| Crystal | Symmetry | Method | Result |
|---|---|---|---|
| Tl₂NiF₆ | Fm-3m | r2SCAN meta-GGA | energy of formation -1.95 eV per atom |
| Rb₂MnPdF₆ | Fm-3m | r2SCAN+U | net moment 0.70 μB per atom |
| YAlF₆ | Fm-3m | r2SCAN0 | net moment 0.00 μB per atom |
| CsTaTe3 | P63/mmc | DFT (PBE) | net moment 0.00 μB per atom |
| Ra₂HgBr₆ | Fm-3m | HSE06 hybrid DFT | calculated least direct gap 2.70 eV |
| YCo₆ | I4/mmm | r2SCAN meta-GGA | net moment 1.40 μB per atom |
| Sb2Po3 | R-3m | r2SCAN+D4 | volume 34.9 Å³ per atom |
| LuTaO₄ (lutetium tantalate) | Pnna | DD-r2SCANH with spin-orbit coupling | excess of the least direct gap over the band gap by DD-r2SCANH 0.08 eV |